Computed values

formula	space group	system	method	remark	result
O vacancy with added H near the amorphous SiO2/amorphous InGaZnO4 interface	-	distance from interface 1 into the amorphous SiO2: 0.3 Å	HISS	one site in one model; a nearby site is lower; a lower state of another sort isn't counted; the passivant doesn't stay bonded at the defect; its depth differs with its charge; not checked against measurements	hydrogen binding energy (positive when bound, relative to the free atom) for EF at the top of the valence band of amorphous InGaZnO4 5.52 eV; energy gain on capture of a free H atom (positive if bound), Fermi level at the centre of the a-InGaZnO4 gap 3.75 eV
molybdenum growth via MoOCl4(gas) + 4/3 NH3(gas) → Mo(solid) + 2/3 N2(gas) + 1/2 O2(gas) + 4 HCl(gas)	-	-	CCSD(T) with measured sublimation enthalpies	-	298 K reaction enthalpy 2.30 eV
aqueous conversion of [Cu(CO3)(H2O)4] (octahedral, doublet, ligand bound by 2 O) to [Cu(CO3)(H2O)3] (square pyramidal, doublet, ligand bound by 2 O)	-	balanced by liquid water; ligand, in any protonation state: carbonate	ωB97M-V/SMD//B3LYP-D4 with 12 explicit outer waters and a learned potential's vibrations	not checked against measurements; unsure by about 10 kJ/mol	standard Gibbs energy change at 25 °C 12.0 kJ/mol
hexagonal gallium(III) nitride	-	B-Zn pair (BGa–ZnGa), charge -1, C1 symmetry, local vibrational mode: the highest of 8	DFT (r2SCAN)	-	harmonic vibrational frequency shift on substituting ¹⁰B for the defect's ¹¹B 20.3 cm⁻¹; harmonic ¹⁴N → ¹⁵N isotope shift for an N atom 1.60 Å from the defect B atom -3.3 cm⁻¹
CH3CCHC(CH3)O* dissociation to CH3CCHC(CH2)O* + H* on the CoSi(100) surface exposing both Co and Si	-	-	harmonic transition-state theory on optB88-vdW//rev-vdW-DF2	the same calculation in rev-vdW-DF2 missed its lab check on barriers	log10 of the rate constant of the forward reaction in s⁻¹ at 200 °C 7.7; log10 of the rate constant of the forward reaction in s⁻¹ at 300 °C 8.7; log10 of the rate constant of the forward reaction in s⁻¹ at 400 °C 9.3; 300 °C reverse rate constant per site at unit coverages, log10(k/s⁻¹) 9.3
gas-phase dissociative electron attachment e⁻ + TaCl5(NMe3) → TaCl4(NMe3)⁻ + Cl	-	-	ωB97M-V//ωB97X-D3(BJ)	not checked against measurements	thermochemical threshold Eth(0 K) 1.76 eV
clean Cu(111)	-	ordered monolayer of the amine C4H11N (R-NH2 → RNH2*, R = butyl), 5.21 molecules/nm², 2 per cell	rev-vdW-DF2	not every molecule is bonded to the surface	number of tail bonds in the gauche conformation 0 per cell; mean count of surface attachment bonds 0.5 per molecule; adsorbate nitrogen to surface copper bond length 2.15 Å
orthorhombic Hf0.5Zr0.5O2 between W(001) electrodes with 6.0 more O per nm²	-	O atom (bonded to 1 W at 1.85 Å and 1 Hf at 1.96 Å with an angle of 126°; 1.5 Å into the orthorhombic Hf0.5Zr0.5O2 from the electrode's outer plane that the polarization points away from) in a stack	LAK ΔSCF on r²SCAN geometries	atoms' shifts narrowly missed their lab check; one small model of the interface; the stack has a lower, rebuilt form; the shift's zero is unsure by a few tenths of an eV	ΔBE(O 1s) vs. the o-Hf0.5Zr0.5O2 mean at 3–5.5 Å from the metal -0.58 eV
reaction Al(CH3)3* → Al(CH3)2* + CH3* on Al/Ni-terminated NiAl(110) precovered with 8.5 CO per nm²	-	0.94 nm² of surface per periodic cell	rev-vdW-DF2	this method missed its lab check on clean surfaces' barriers; it may split as it lands; the barrier may be far too high, as the top wasn't joined to the reactant; no saddle, as the path falls straight to the products	ΔE_max of the proposed path vs. adsorbed reactant 0.29 eV
fluorine-terminated m-ZrO2(-111) with a F surface density of 18.0 nm⁻²	-	reaction ZrH2* + F* + SiH4(g) → ZrH3* + SiH3F(g) at a top Zr atom (originally bonded to already come out onto the surface, 6.4 Å from its site, and has 6 F), reconstructed surface, 1.33 nm² cell	ωB97M-V//r²SCAN+rVV10	not checked against measurements; includes a rearrangement of the surface; the surface has many rebuilt forms, and lower ones may exist; the surface is metastable, as it has a lower form	reaction energy of the ligand's uptake 0.62 eV
wurtzite ZnO	P63mc	Ge on Zn's site, in its lowest form at each charge	hybrid DFT (HSE06)	not checked against measurements	relaxation volume at charge +2, Fermi level at the top of the valence band 5.7 Å3; relaxation volume ΔV_rel of the +2 charge state, Fermi energy at the conduction band edge 10.9 Å3; strain derivative of the defect formation energy, dE_f/dε, for biaxial tension in the (001) plane, q = +2, EF at the VBM -85 meV/%; first derivative of the defect formation energy with respect to tensile strain, [100] uniaxial stress, q = +2, Fermi level pinned at the top of the valence band -24 meV/%
HfO2 in the polar orthorhombic Pca2_1 phase	-	coherently strained (101) film, +2% biaxial, single ferroelectric domain, 1-axis long, 3-axis parallel to the fluorite-referenced polarization	DFT (r2SCAN)	not checked against measurements	elastic stiffness C44 88 GPa; elastic stiffness C55 70 GPa; elastic stiffness C66 117 GPa
gas-phase ion-pair formation e⁻ + ZrCpH → ZrH⁺ + Cp⁻ + e⁻	-	-	CCSD(T)//ωB97X-D3(BJ)	not checked against measurements	thermochemical threshold Eth(0 K) 9.70 eV
B1 tantalum monocarbide	-	Ta-site Mo (MoTa)	DFT (r2SCAN)	not checked against measurements	defect relaxation volume -1.3 Å3; dE_f/dε for biaxial strain in the (001) plane, tension positive 43 meV/%; slope of defect formation energy vs. axial tensile strain, uniaxial stress in the [100] direction 18 meV/%
cubic iridium	Fm-3m, no. 225	Ir-site Hf impurity at the 60° dislocation (b = 1/2⟨110⟩), Burgers vector b = 1/2⟨110⟩, ξ = ⟨110⟩, glide on (111), linear defect density of 1 per 8.1 Å	r²SCAN on PBEsol geometries	this method missed its lab check in other metals	defect–dislocation binding energy, positive for attraction 0.99 eV
CH3CH2CH2CH3* dissociation to CH3CH2CH2CH2* + H* on the Al3Sc(111) surface exposing both Al and Sc	-	-	harmonic transition-state theory on RPBE//rev-vdW-DF2	-	300 °C reverse rate constant per site at unit coverages, log10(k/s⁻¹) 3.2; base-10 logarithm of the reactive sticking coefficient at 300 °C -17.8
single Sb_Rh defect on a site 2.2 Å under the stepped (211) surface of Rh	-	-	r²SCAN+rVV10 on rescaled rev-vdW-DF2 geometries	the same calculation in rev-vdW-DF2 missed its lab check on pure metals; the slab may have a lower magnetic state	E_subst for Sb replacing Rh, with μ(Sb) = E(SbH3, gas) − (3/2)E(H2, gas) and μ(Rh) = E(solid Rh) per atom -2.11 eV; E_segr from a like site at 4.5 Å depth to this site (negative if exothermic) -0.45 eV
amorphous indium gallium zinc oxide with an atomic ratio of In:Ga:Zn = 2:2:1	-	In atom (bonded to 6 O; to 5 O without the defect; 2.70 Å from the defect) at interstitial H (charge +1; as a hydroxyl; nearest metals Ga at 2.4 Å, Zn at 2.6 Å, In at 2.7 Å, Ga at 2.8 Å and In at 2.9 Å)	DFT (r2SCAN)	such values missed their lab check, which had only other elements; a learned potential made the glass	¹¹⁵In C_Q -363 MHz; electric field gradient asymmetry parameter 0.26
cubic trimolybdenum silicide	Pm-3n, no. 223	exchange of a host Si atom with a neighboring Si vacancy, jump distance 4.23 Å, fractional displacement (0.5, 0.5, 0.5)	PBEsol + a wind-force scattering model	the same calculation in r2SCAN missed its lab check; the scattering model may not suit this case; its sign is often wrong in transition metals	wind effective valence times resistivity, K, with the current parallel to the atomic jump (negative sign for a wind force along the electron flow) 110 μΩ cm
product complex for the gas-phase ligand-exchange reaction TaI5 + AlCl3 → TaClI4 + AlCl2I	-	singlet state	ωB97M-V//ωB97X-D3(BJ)	not checked against measurements	H − H(separated reactants) at 298 K -98.2 kJ/mol
Br(ads) on bare TiN(100), atomic adsorption	-	coverage of 0.86 × 10¹⁴ cm⁻²	rev-vdW-DF2	the same calculation in r2SCAN+rVV10 missed its lab check	ΔE_ads (negative means binding) -3.49 eV; energy of adsorption from half an isolated Br2 molecule -2.25 eV
clean Si-Co-Si trilayer-terminated CoSi2(111)	-	surface Co atom (bonded to 7 Si, and to Si of the adsorbate; 0.5 Å below the adsorbate-free surface's top heavy atom) beside reacted SiH4 (split into SiH3 (on Co) and H (on Co and Si)), coverage 0.91 × 10¹⁴ cm⁻²	RPBE ΔSCF on r²SCAN+rVV10 geometries	its lab check passed, but had no case like this; other products may be lower	Co 2p3/2 CLS relative to the substrate component -0.02 eV
hydroxylated monoclinic ZrO2(-111), with 4.5 bridging OH per nm²	-	reaction [C4H8O]H* + Hf(NMe2)4 → [C4H8O]Hf(NMe2)3* + HNMe2 (Hf(NMe2)4 = tetrakis(dimethylamido)hafnium) at a full inhibitor layer of butanal (bound by butanal + H* → C4H9O*; 3.0 per nm²), less one molecule per cell,, 1.33 nm² cell	ωB97M-V//r²SCAN+rVV10	not checked against measurements	energy change of reaction from isolated reactants to adsorbed products -1.82 eV
amorphous InGaZnO4 of low density (5.24 g/cm³)	-	O atom (neighbours Ga at 1.79 Å (which has 4 O), In at 2.10 Å (5 O), In at 2.21 Å (5 O); 2.0 Å from the defect) at an O vacancy holding one H (charge -1; as H on metal; the missing O was bonded to 1 In, 1 Ga and 1 Zn; nearest metals Ga at 1.8 Å, Zn at 2.1 Å, In at 2.3 Å, Zn at 2.9 Å and Zn at 3.2 Å)	HSE06 ΔSCF on r²SCAN geometries	not checked against measurements; a learned potential made the glass; it may ionize in a larger cell; metals trap two of the electrons, and in HSE06 such forms are almost never as stable as charge +1; without the cell's charged background, about 0.2 eV higher per unit of positive charge	oxygen 1s core-level binding energy minus its mean value in the film without defects -0.37 eV